Simulation summary

According to DFT-r2SCAN, Ga1 In1 O4 Zn1 [#160] (ordered model) has an on-site force constant of Ga (softest direction) of 17.7 eV/Å², an on-site force constant of Ga (intermediate direction) of 20.8 eV/Å² and an on-site force constant of Ga (stiffest direction) of 20.8 eV/Å².